First-principles data

Crystal	Space group	System	Theory	Magnetic moment of W at the transition state [μ_B]
iridium monosilicide	Pnma	W diffusion via vacancies, substitutional on the Ir site, paired with an Ir vacancy, b < a < c setting	RPBE on r2SCAN geometries	0.68